crystal	system	functional	remark	result
amorphous multicomponent oxide with In, Ga and Zn cations in a mole ratio of 3:1:2	Zn atom (bonded to 4 O; 3.08 Å from the defect) at an O vacancy holding two H (charge +2; as one H on metal and a hydroxyl; the missing O was bonded to 1 In, 1 Ga and 2 Zn; nearest metals Zn at 1.7 Å, Ga at 2.0 Å, Zn at 2.1 Å, In at 3.0 Å and Ga at 3.4 Å)	HSE06 on r2SCAN geometries	such values missed their lab check; a learned potential made the glass; includes a lasting rearrangement of the glass	⁶⁷Zn NQCC (C_Q) 25.2 MHz
InGaZnO4 (amorphous, low density, 4.75 g/cm³)	Zn atom (bonded to 4 O at 1.96 to 2.10 Å), defect-free, melt-quenched sample 2	HSE06 on r2SCAN geometries	such values missed their lab check; a learned potential made the glass	⁶⁷Zn NQCC (C_Q) -18.8 MHz
amorphous In-Ga-Zn oxide (In:Ga:Zn = 2:1:2)	Zn atom (bonded to 4 O at 1.91 to 2.01 Å), defect-free, quenched sample 2	LAK on r2SCAN geometries	such values missed their lab check; a learned potential made the glass	⁶⁷Zn NQCC (C_Q) 22.2 MHz
Ga-Zn-O in the amorphous phase (Ga:Zn at. ratio 1:5)	Zn atom (bonded to 4 O at 1.94 to 2.02 Å), defect-free, melt-quenched sample 1	LAK on r2SCAN geometries	such values missed their lab check; a learned potential made the glass	⁶⁷Zn NQCC (C_Q) -13.1 MHz
amorphous multicomponent oxide with In, Ga and Zn cations in a mole ratio of 1:1:2	Zn atom (bonded to 4 O; 3.75 Å from the defect) at interstitial H (charge -1; as a hydroxyl; nearest metals Zn at 2.5 Å, Zn at 2.6 Å, Ga at 2.9 Å, In at 3.4 Å and Ga at 3.5 Å)	DFT-r2SCAN	such values missed their lab check; a learned potential made the glass; metals trap two of the electrons, and in HSE06 such forms are almost never as stable as charge +1	⁶⁷Zn NQCC (C_Q) 14.9 MHz; EFG asymmetry parameter η 0.22
amorphous multicomponent oxide with In, Ga and Zn cations in a mole ratio of 5:1:6	Zn atom (bonded to 5 O at 1.94 to 2.25 Å), defect-free, melt-quenched sample 1	LAK on r2SCAN geometries	such values missed their lab check; a learned potential made the glass	⁶⁷Zn NQCC (C_Q) 13.5 MHz
amorphous In-Ga-Zn oxide (In:Ga:Zn = 5:1:3)	Zn atom (bonded to 4 O; 3.75 Å from the defect) at an O vacancy (charge 0; the missing O was bonded to 2 In and 1 Zn; nearest metals In at 1.4 Å, In at 2.1 Å, Zn at 2.2 Å, In at 3.2 Å and Zn at 3.3 Å)	HSE06 on r2SCAN geometries	such values missed their lab check; a learned potential made the glass; the sign means little, as η is near 1	⁶⁷Zn NQCC (C_Q) -14.9 MHz
amorphous In-Zn oxide (In:Zn = 1:5)	Zn atom (with a share of the trapped electrons; neighbours O at 1.95 and 2.00 Å; nearest metal Zn at 2.42 Å; 1.94 Å from the defect) at an O vacancy holding one H (charge -1; as H on metal; the missing O was bonded to 4 Zn; nearest metals Zn at 1.8 Å, Zn at 1.9 Å, Zn at 2.2 Å, Zn at 2.8 Å and Zn at 3.4 Å)	DFT-r2SCAN	such values missed their lab check; a learned potential made the glass; it may ionize in a larger cell; metals trap two of the electrons, and in HSE06 such forms are almost never as stable as charge +1	⁶⁷Zn NQCC (C_Q) 38.8 MHz; EFG asymmetry parameter η 0.38
amorphous multicomponent oxide with In, Ga and Zn cations in a mole ratio of 1:3:2	Zn atom (bonded to 5 O and 1 H; to 6 O without the defect; 2.12 Å from the defect) at an O vacancy holding one H (charge +1; as H on metal; the missing O was bonded to 1 Ga and 3 Zn; nearest metals Ga at 1.7 Å, Zn at 2.1 Å, Zn at 2.1 Å, Zn at 2.3 Å and Ga at 3.0 Å)	DFT-r2SCAN	such values missed their lab check; a learned potential made the glass	⁶⁷Zn NQCC (C_Q) 14.3 MHz; EFG asymmetry parameter η 0.76
amorphous In-Ga-Zn oxide (In:Ga:Zn = 4:2:3)	Zn atom (bonded to 5 O; 2.81 Å from the defect) at interstitial H (charge +1; as a hydroxyl; nearest metals Zn at 2.5 Å, Zn at 2.7 Å, Zn at 2.8 Å, In at 2.9 Å and Ga at 3.6 Å)	HSE06 on r2SCAN geometries	such values missed their lab check; a learned potential made the glass	⁶⁷Zn NQCC (C_Q) -23.1 MHz
amorphous multicomponent oxide with In, Ga and Zn cations in a mole ratio of 2:1:3	Zn atom (with a share of the trapped electrons; neighbours O at 1.94, 2.03 and 2.05 Å; nearest metal In at 2.80 Å; 1.71 Å from the defect) at an O vacancy (charge 0; the missing O was bonded to 1 In, 1 Ga and 2 Zn; nearest metals Zn at 1.7 Å, In at 1.7 Å, Ga at 2.0 Å, Zn at 2.4 Å and Zn at 3.5 Å)	LAK on r2SCAN geometries	such values missed their lab check; a learned potential made the glass; it may ionize in a larger cell; includes a lasting rearrangement of the glass; the sign means little, as η is near 1	⁶⁷Zn NQCC (C_Q) 21.4 MHz; EFG asymmetry parameter η 0.86
amorphous In-Ga-Zn oxide (In:Ga:Zn = 1:1:4)	Zn atom (bonded to 4 O; 2.65 Å from the defect) at interstitial H (charge -1; as a hydroxyl; nearest metals Ga at 2.5 Å, Zn at 2.7 Å, In at 2.8 Å, Ga at 3.4 Å and Zn at 3.6 Å)	DFT-r2SCAN	such values missed their lab check; a learned potential made the glass; metals trap two of the electrons, and in HSE06 such forms are almost never as stable as charge +1; includes a lasting rearrangement of the glass	⁶⁷Zn NQCC (C_Q) 31.2 MHz; EFG asymmetry parameter η 0.78
amorphous multicomponent oxide with In, Ga and Zn cations in a mole ratio of 1:3:6	Zn atom (neighbours O at 1.84, 1.91 and 1.95 Å; nearest metal Zn at 2.90 Å; 2.45 Å from the defect) at an O vacancy (charge +2; the missing O was bonded to 1 In, 1 Ga and 1 Zn; nearest metals Ga at 2.3 Å, Zn at 2.4 Å, In at 2.5 Å, Ga at 2.7 Å and Zn at 3.2 Å)	HSE06 on r2SCAN geometries	such values missed their lab check; a learned potential made the glass	⁶⁷Zn NQCC (C_Q) 48.9 MHz; EFG asymmetry parameter η 0.67
In-Zn-O in the amorphous phase (In:Zn at. ratio 1:3)	Zn atom (bonded to 4 O; 2.77 Å from the defect) at interstitial H (charge -1; as a hydroxyl; nearest metals Zn at 2.3 Å, Zn at 2.4 Å, In at 2.7 Å, Zn at 2.7 Å and Zn at 2.8 Å)	HSE06 on r2SCAN geometries	such values missed their lab check; a learned potential made the glass; it may ionize in a larger cell; metals trap two of the electrons, and in HSE06 such forms are almost never as stable as charge +1	⁶⁷Zn NQCC (C_Q) 27.5 MHz
In-Zn-O in the amorphous phase (In:Zn at. ratio 1:2)	Zn atom (bonded to 5 O; 3.71 Å from the defect) at an O vacancy holding two H (charge +2; as one H on metal and a hydroxyl; the missing O was bonded to 2 In and 2 Zn; nearest metals Zn at 1.9 Å, In at 2.0 Å, In at 2.3 Å, Zn at 3.0 Å and Zn at 3.5 Å)	LAK on r2SCAN geometries	such values missed their lab check; a learned potential made the glass	⁶⁷Zn NQCC (C_Q) 19.4 MHz
amorphous In-Zn oxide (In:Zn = 2:1)	Zn atom (bonded to 4 O at 1.93 to 2.13 Å), defect-free, quenched sample 2	DFT-r2SCAN	such values missed their lab check; a learned potential made the glass	⁶⁷Zn NQCC (C_Q) -28.5 MHz; EFG asymmetry parameter η 0.31
amorphous multicomponent oxide with In, Ga and Zn cations in a mole ratio of 4:1:1	Zn atom (bonded to 4 O at 1.87 to 2.11 Å), defect-free, melt-quenched sample 1	DFT-r2SCAN	such values missed their lab check; a learned potential made the glass	⁶⁷Zn NQCC (C_Q) -31.0 MHz; EFG asymmetry parameter η 0.69
amorphous In-Zn oxide (In:Zn = 1:1)	Zn atom (bonded to 4 O at 1.91 to 2.09 Å), defect-free, quenched sample 4	LAK on r2SCAN geometries	such values missed their lab check; a learned potential made the glass	⁶⁷Zn NQCC (C_Q) 16.7 MHz